Calculated properties

We ran G0W0 with spin-orbit coupling on Ba3Au2Al2O5 (space group I213, No. 199) and found that its theoretical band gap is 3.26 eV.

We ran perturbation theory (r2SCAN) on NaLi2BaYCd2Sb4 (space group P21/m, No. 11) (temperature: 600, bands: hse06, carriers: electrons, doping: 19) and found that its electronic permittivity, as AMSET was given it is 12.7.

When Cu2GaAlSe4 (space group I-4, No. 82) is calculated with DFT (r2SCAN), the density is 5.17 g/cm³, the energy above competing phases is 1 meV/atom and the cohesive energy is 3.71 eV/atom.

When MgTi2O4 (space group R3m) is calculated with DFT (r2SCAN), the volume is 10.9 Å³ per atom.

We ran Boltzmann equation in r2SCAN+D4, with W's mass set to 96 on tungstenite (tungsten disulfide) (space group P63/mmc, No. 194) (temperature: 300, mass of: W, mass: 96.0) and found that its share of the lattice thermal conductivity that is tunnelling between modes at 300 K by the Boltzmann equation in r2SCAN, with one element's mass changed is 0.03 %, its share of the heat-carrying phonons' scattering that is by four-phonon collisions at 300 K by the Boltzmann equation in r2SCAN, with one element's mass changed is 2.6 %, its free path beyond which half of the heat is carried at 300 K by the Boltzmann equation in r2SCAN, with one element's mass changed is 215.2 nm, its lattice thermal conductivity along a at 300 K by the Boltzmann equation in r2SCAN, with one element's mass changed is 136.98 W/(m K), its lattice thermal conductivity along b at 300 K by the Boltzmann equation in r2SCAN, with one element's mass changed is 136.98 W/(m K) and its lattice thermal conductivity along c at 300 K by the Boltzmann equation in r2SCAN, with one element's mass changed is 3.55 W/(m K).

We ran r2SCAN+rVV10 on Li3SbSe3 (space group Pna21, No. 33) and found that its bulk modulus is 26 GPa.

When NaGa4Al7O16 (space group P63/mmc, No. 194) is calculated with DFT (r2SCAN), the net magnetic moment is 0.00 μB per atom.

We ran r2SCAN+rVV10 on Sn2GeTe3 (space group Cmc21) and found that its bulk modulus is 25 GPa.

We ran AMSET without the carriers' screening of phonons (r2SCAN's bands fitted to HSE06's, with spin-orbit coupling) on ordered CdSb0.25P0.75 (space group Pc, No. 7) (temperature: 600, bands: hse06, carriers: holes, doping: 19) and found that its mobility of holes at 600 K by AMSET is 36 cm²/(V s), its mobility of holes at 600 K by AMSET along the second-best axis is 27 cm²/(V s), its share of polar phonons in the pure crystal's scattering of holes at 600 K is 99 %, its rate at which polar phonons scatter holes in the pure crystal at 600 K is 89.2 per ps, its mobility with 10¹⁹ holes per cm³ at 600 K by AMSET is 33 cm²/(V s) and its conductivity with 10¹⁹ holes per cm³ at 600 K by AMSET is 53 S/cm.

When Tl2Pt3Sb2O12 (space group C2/m, No. 12) is calculated with r2SCAN+rVV10, the density is 7.73 g/cm³, the energy above competing phases is 81 meV/atom and the cohesive energy is 4.32 eV/atom.

We ran an independent-particle absorption spectrum (r2SCAN+U) on Ba2CuO3 (space group C2/m) and found that its limiting solar efficiency of a film 100 nm thick is 16.7 %.

We ran DFT (r2SCAN) on the (-311) surface of Gd3Y13O24 (space group P1) and found that its surface energy is 1.07 J/m².